Simulation summary

Sc5Co4Ga (P4/mmm) by r²SCAN → nearest neighbours (Sc–Co) 2.68 Å, nearest neighbours (Sc–Ga) 2.89 Å
LaAg2PuO2Se2 (P4mm) by r²SCAN → energy above hull 24 meV/atom, cohesive energy 5.04 eV/atom, density 8.37 g/cm³, formation energy with spin-orbit coupling -2.080 eV/atom
BaSiTeO6 (P312) by r²SCAN → volume 14.0 Å³ per atom
Sc5InGa4 (P4/mmm) by r²SCAN → elastic constant (C11) 99.4 GPa, elastic constant (C12) 70.8 GPa, elastic constant (C13) 72.3 GPa, elastic constant (C33) 90.4 GPa, elastic constant (C44) 67.8 GPa, elastic constant (C66) 68.4 GPa
TbAs (Fm-3m) by r²SCAN (remark: metallic, and in good metals electrons carry most of the heat) → electronic thermal conductivity by Wiedemann Franz at 300 K 23 W/(m K), bulk over shear modulus 1.42, longitudinal sound speed 4.53 km/s, transverse sound speed 2.73 km/s, mean sound speed 3.02 km/s, Debye temperature 308 K, minimum lattice thermal conductivity 0.65 W/(m K)
FeHC5O4 (C2/m) by r²SCAN → interband ε2 (3 eV) 1.0, interband ε2 (5 eV) 2.1
Ba2La2Ge4O13 (C2/c) by HSE → theoretical band gap 5.62 eV
Mg4NiPd2 (R-3m) by r²SCAN → plasma frequency 5.47 eV, rms Fermi velocity 6.68 ×10⁵ m/s, resistivity times mean free path 11.7 ×10⁻¹⁶ Ω m², lowest plasma frequency 5.36 eV, highest plasma frequency 5.52 eV, resistivity times mean free path along best axis 11.4 ×10⁻¹⁶ Ω m²